PBEsol gives alpha-GeTe a calculated largest energy gap near the Fermi level of 0.531 eV and a calculated HOMO-LUMO energy gap ΔE_HL of 0.531 eV. When it is measured, the optical gap is 0.8 eV (crystalline, approximate absorption edge, probably Burstein-shifted above the true gap).
PBEsol gives Sn-site Si (site 2 of 2) in Sn3ZrO8 in Immm, no. 71 (sublattice concentration 1/6) a calculated largest energy gap near the Fermi level of 1.689 eV and a calculated HOMO-LUMO energy gap ΔE_HL of 1.689 eV.